We ran hybrid DFT (HSE06) on an atomically thin sheet of PdN2O6 in P21/c, monoclinic (1 ML) and found that its electron affinity χ is 4.67 eV. When an atomically thin sheet of Ta2W2MoS10 in Cm, monoclinic (1 ML) is calculated with HISS, the electron affinity χ is 5.69 eV. When an atomically thin sheet of CrPS3Te in C2/m, monoclinic (1 ML) is calculated with mTASK, the electron affinity χ is 4.60 eV. We ran hybrid DFT (HSE06) on a neutral Si-on-Se antisite in a sheet of Si2Se (24-atom cell) and found that its electron affinity χ is 4.50 eV. We ran HSE12 on the (100) surface of Sr2Cu2CoO2S2 in I4/mmm (7.6 Å film) (remark: doubtful) and found that its electron affinity χ is 2.47 eV. When a sheet of ScBr3 is calculated with hybrid DFT (HSE06), the electron affinity χ is 3.65 eV. We ran DFT-PBEsol on the (010) surface of MgBeSe2 in Cm (5.8 Å film) and found that its electron affinity χ is 3.62 eV. When KCl2(010) surface in C2/m, monoclinic (t_film = 10.8 Å) is calculated with hybrid DFT (HSE06), the electron affinity χ is 3.03 eV. When MgCdTe2(11-20) surface in R3m, rhombohedral (t_film = 6.9 Å) is calculated with hybrid DFT (HSE06), the electron affinity χ is 3.24 eV. When the (100) surface of BaCaCdPAs in Cmc21 (8.7 Å film) is calculated with vdW-DF, the electron affinity χ is 2.56 eV. We ran DFT-PBEsol on the (100) surface of MgCdZnS3 in Imm2 (7.9 Å film) and found that its electron affinity χ is 3.88 eV. When the (111) surface of UN2 in Fm-3m (18.1 Å film) is calculated with DFT (r2SCAN), the electron affinity χ is 4.72 eV.